Computed values

Compound; Space group; System; experiment; Theory; Remark; Result
orthorhombic GeNb3C3Sn; Pmm2, orthorhombic; +1% biaxial strain in the (001) plane; -; rVV10; -; volume per atom 17.6 Å^3/atom
B2 PdAl; Pm-3m; -; -; DFT-LDA; -; "density of states within about 0.2 eV of the Fermi energy 0.311 states/eV per atom; average vF 9.973 10⁵ m/s; isotropically averaged Drude plasma energy 8.200 eV; orientationally averaged ρλ figure of merit 7.882 10⁻¹⁶ Ω m²"
orthorhombic zirconium niobium nitride (ZrNbN2); Pmma, orthorhombic; -; -; HISS; -; calculated band-gap energy 0.00 eV
LaLuY2O6; Pm; +0.5% uniaxial strain along [100]; -; HSE06+BSE; -; index of refraction at 589 nm (excitons included) 2.147
orthorhombic intermetallic WMo2; Fmmm, orthorhombic; -; -; PET-OMat-S (machine-learned potential); -; volume per atom 15.9 Å^3/atom
TiC; P-6m2; -; -; PBEsol+DMFT; -; "largest screened d-shell local moment in the paramagnetic phase 0.000 Bohr magnetons; maximum equal-time d-shell moment 1.508 Bohr magnetons; effective mass enhancement 1.057"
monoclinic HgCu2SiS4; Pc, monoclinic; +4.5% shear strain between [001] and [010]; -; DFT (PBEsol); -; lowest zone-center optical phonon frequency (negative if imaginary) 37.74 cm-1
trigonal sodium strontium rhodium fluoride (NaSrRhF6); P312, trigonal; -; -; hybrid DFT (HSE06); -; volume per atom 15.3 Å^3/atom
orthorhombic intermetallic RhPt5; Cmmm, orthorhombic; -; -; DFT (PBEsol); -; "density of states within about 0.2 eV of the Fermi energy 1.819 states/eV per atom; shear modulus (VRH average) 85.48 GPa; Young's modulus E in the Hill approximation 233.5 GPa; νH 0.365; polycrystalline longitudinal elastic wave velocity vl 4.469 km s⁻¹; aggregate shear-wave velocity VS 2.057 km s⁻¹"
rhombohedral Sc6TeS12; R-3, rhombohedral; -; -; SevenNet-0 (machine-learned potential); -; lowest zone-center optical phonon frequency (negative if imaginary) 75.72 cm-1
rutile hafnia; -; -1% biaxial strain in the (001) plane; unstrained HfO2 (monoclinic, P21/c): highest zone-centre phonon = 774 cm⁻¹ (highest Raman-active mode, Raman spectroscopy); DFT (PBEsol); without LO-TO splitting; highest phonon wavenumber at q = 0 (without LO–TO splitting) 817 cm-1
monoclinic Sr9Te2Se; C2/m, monoclinic; -; -; DFT (PBEsol); -; volume per atom 45.2 Å^3/atom
pyrite-type magnesium ditelluride; -; -; -; DFT (r2SCAN); -; "shear modulus (VRH average) 25.42 GPa; Young's modulus E in the Hill approximation 63.39 GPa; stiffness matrix element C11 72.84 GPa; stiffness matrix element C12 26.11 GPa; stiffness matrix element C44 26.90 GPa; ω_max(Γ) of the simulation cell 216.0 cm-1"
rhombohedral copper mercury oxide (Cu2HgO3); R-3m, rhombohedral; -; -; r2SCAN+D3(BJ)-ATM; -; E_f -0.48 eV atom⁻¹
monoclinic Sn4CO; P2/m, monoclinic; -; -; HSEsol; -; lowest zone-center optical phonon frequency (negative if imaginary) -184.6 cm-1
CsAgO2; Pmmm; -; -; DFT-LDA; -; hole effective mass (harmonic mean over directions) 1.672 m₀